Calculated properties

1. ordered Sn0.2Si0.8 in I-4m2, under biaxial strain of +2% in the (001) plane, other dimensions fixed: r²SCAN mean NN distance 2.454 Å, shortest center-to-vertex distance in the Sn coordination polyhedron 2.583 Å, longest Sn bond length in the first coordination shell 2.584 Å
2. ordered Ta0.75Nb0.25C in Fmm2, using the NbW3C4 cell parameters: r²SCAN mean NN distance 2.214 Å, mean bond length between the Ta site and its 6 nearest neighbours 2.216 Å